## Na2BeSiS4 (I-4)
r2SCAN with spin–orbit coupling results
energy separation of the spin-split valence bands: 0.00 meV
conduction-band spin splitting: 0.00 meV

## C7H11MnN5O7 (P-1)
r2SCAN+rVV10 shifted to the HSE06 gap results
zero-frequency electronic refractive index: 1.65
electronic contribution to the dielectric constant: 2.73
n(589 nm): 1.68
long-wavelength Δn: 0.282
birefringence (λ = 589 nm): 0.306
constringence: 38

## MgIr3B4 (Cmcm)
r2SCAN results
bare Drude plasma energy: 3.59 eV
minimum unscreened plasma energy over polarizations: 3.05 eV
solar energy absorption of an opaque layer: 55 %
luminous transmittance of a 10 nm thick film: 26 %
width of the energy range where the principal components of Re ε differ in sign: 0.04 eV
mean ε2 over 800–2500 nm (interband only, no Drude term): 10

## ZrAu4 (Pnma)
r2SCAN results
cell volume per atom: 18.1 Å³ per atom

## LaScPd$_5$Si$_2$ (P4/mmm, No. 123)
r2SCAN results
CIELAB lightness L*: 82
CIELAB a*: -5
CIELAB b*: 13
C*$_{ab}$: 14

## Ba$_4$HfTi$_3$O$_{12}$ (I4mm, No. 107)
r2SCAN shifted to the HSE06 gap results
absorption threshold for vertical transitions at α = 1 μm⁻¹: 3.92 eV
calculated absorption onset energy minus bandgap: 0.33 eV
absorption threshold for vertical transitions at α = 10 μm⁻¹: 4.34 eV
direct absorption coefficient at 589 nm: 0.00 per μm
ideal solar cell efficiency for a 0.5 μm thick absorber with direct absorption only: 0.1 %

## Rb$_3$Sc$_2$NpS$_6$ (C2/m, No. 12)
r2SCAN+rVV10 shifted to the HSE06 gap results
calculated absorption onset energy minus bandgap: 0.05 eV
absorption threshold for vertical transitions at α = 10 μm⁻¹: 2.25 eV
direct absorption coefficient at 589 nm: 6.2 per μm
ideal solar cell efficiency for a 0.5 μm thick absorber with direct absorption only: 25.3 %

## BaSrIn$_2$Ge$_2$ (P$\bar{3}$m1, No. 164)
r2SCAN results
450 nm reflectance: 43 %
550 nm reflectance: 41 %
633 nm reflectance: 43 %
650 nm reflectance: 43 %